DFT results

## LiBaBiS3 [P2_1/m]
r2SCAN+rVV10 results
nearest neighbours (Li–S): 2.41 Å
nearest neighbours (Bi–S): 2.77 Å
nearest neighbours (Ba–S): 3.17 Å

## LiAgRhCl6 [P-31c]
r2SCAN meta-GGA results
nearest neighbours (Rh–Cl): 2.34 Å
nearest neighbours (Li–Cl): 2.49 Å
nearest neighbours (Ag–Cl): 2.67 Å

## BaCaCu2P2 [P-3m1]
r2SCAN meta-GGA results
nearest neighbours (Cu–P): 2.37 Å
nearest neighbours (Ca–Cu): 3.04 Å
nearest neighbours (Ba–P): 3.33 Å

## Cs3SrHg2F9 [P-3m1]
r2SCAN meta-GGA results
nearest neighbours (Hg–F): 2.29 Å
nearest neighbours (Sr–F): 2.37 Å
nearest neighbours (Cs–F): 3.22 Å